YFeF6 (Fm-3m) by r²SCAN+U -> electron effective mass for density of states calculations 35 m₀, N_c at room temperature 5.2e+21 cm^-3, energy offset of the next same-spin conduction band 0.00 eV, effective mass (holes) 24 m₀, density of states effective mass of holes 28 m₀, effective valence band density of states (300 K) 3.7e+21 cm^-3
K2AgAuS2 (C2/m) by r²SCAN+rVV10 -> electron effective mass for density of states calculations 0.76 m₀, N_c at room temperature 1.7e+19 cm^-3, E_CB2 − E_CB1 0.07 eV, effective mass (holes) 1.2 m₀, density of states effective mass of holes 1.3 m₀, effective valence band density of states (300 K) 3.7e+19 cm^-3
NH4BePO4 (beryllium ammonium phosphate) (Pna2_1) by DFT (r2SCAN) -> electron effective mass for density of states calculations 0.54 m₀, N_c at room temperature 1e+19 cm^-3, E_CB2 − E_CB1 1.45 eV, effective mass (holes) 3.9 m₀, density of states effective mass of holes 4.5 m₀, effective valence band density of states (300 K) 2.4e+20 cm^-3
K2TlVSe4 (I-42m) by r²SCAN+rVV10 -> electron effective mass for density of states calculations 1.4 m₀, N_c at room temperature 4e+19 cm^-3, E_CB2 − E_CB1 0.61 eV, effective mass (holes) 1.2 m₀, density of states effective mass of holes 3.1 m₀, effective valence band density of states (300 K) 1.3e+20 cm^-3
FrSbF6 (R-3) by DFT (r2SCAN) -> electron effective mass for density of states calculations 0.75 m₀, N_c at room temperature 1.6e+19 cm^-3, E_CB2 − E_CB1 4.28 eV, effective mass (holes) 15 m₀, density of states effective mass of holes 32 m₀, effective valence band density of states (300 K) 4.6e+21 cm^-3
Y2SiI2 (R-3m) by r²SCAN+rVV10 -> electron effective mass for density of states calculations 1.7 m₀, N_c at room temperature 5.7e+19 cm^-3, E_CB2 − E_CB1 2.50 eV, effective mass (holes) 0.90 m₀, density of states effective mass of holes 1.9 m₀, effective valence band density of states (300 K) 6.8e+19 cm^-3
K2La2IrO7 (R-3c) by DFT (r2SCAN) -> electron effective mass for density of states calculations 11 m₀, N_c at room temperature 9.2e+20 cm^-3, energy offset of the next same-spin conduction band 0.00 eV, effective mass (holes) 8.7 m₀, density of states effective mass of holes 12 m₀, effective valence band density of states (300 K) 1e+21 cm^-3
BaLa2WO7 (P2_1/c) by DFT (r2SCAN) -> electron effective mass for density of states calculations 4.0 m₀, N_c at room temperature 2e+20 cm^-3, E_CB2 − E_CB1 0.00 eV, effective mass (holes) 6.7 m₀, density of states effective mass of holes 8.1 m₀, effective valence band density of states (300 K) 5.8e+20 cm^-3
K3Na(SeO3)2 (P-3m1) by DFT (r2SCAN) -> electron effective mass for density of states calculations 1.9 m₀, N_c at room temperature 6.6e+19 cm^-3, E_CB2 − E_CB1 0.73 eV, effective mass (holes) 11 m₀, density of states effective mass of holes 10 m₀, effective valence band density of states (300 K) 7.9e+20 cm^-3
RbK2SbF6 (R3) by DFT (r2SCAN) -> electron effective mass for density of states calculations 1.7 m₀, N_c at room temperature 5.5e+19 cm^-3, E_CB2 − E_CB1 0.77 eV, effective mass (holes) 14 m₀, density of states effective mass of holes 24 m₀, effective valence band density of states (300 K) 3e+21 cm^-3
Tl2S (dithallium sulfide) (P31m) by r²SCAN+rVV10 -> electron effective mass for density of states calculations 2.3 m₀, N_c at room temperature 8.5e+19 cm^-3, E_CB2 − E_CB1 0.44 eV, effective mass (holes) 0.66 m₀, density of states effective mass of holes 2.1 m₀, effective valence band density of states (300 K) 7.5e+19 cm^-3
CsBaZnF6 (Imma) by DFT (r2SCAN) -> electron effective mass for density of states calculations 11 m₀, N_c at room temperature 9.2e+20 cm^-3, effective mass (holes) 6.0 m₀, density of states effective mass of holes 15 m₀, effective valence band density of states (300 K) 1.5e+21 cm^-3, E(VB) − E(VB−1) in the spin channel of the valence-band maximum 0.01 eV